PBE+D3(BJ) run on NbWS3Se in No. 156 finished: a = 3.257 angstrom, c = 12.11 angstrom
PBE+D3(BJ) run on TiMoSe4 in No. 187 finished: a = 3.356 angstrom, c = 12.49 angstrom, mass density = 6.268 g cm⁻³, average nearest-neighbor distance ⟨dNN⟩ = 2.540 angstrom, average distance between Mo and its 6 nearest neighbours = 2.542 angstrom
PBE run on Y2Se3, 2D sheet finished: a = 4.152 angstrom, thickness t measured between outermost atomic centres = 6.482 angstrom
r²SCAN run on A15 Nb3Ge finished: a = 5.145 angstrom, mass density = 8.569 g cm⁻³, average nearest-neighbor distance ⟨dNN⟩ = 2.648 angstrom, average distance between Ge and its 12 nearest neighbours = 2.876 angstrom; vs observed: a = 5.166 Å (β-W), density 8.47 g/cm³ (β-W type, X-ray density)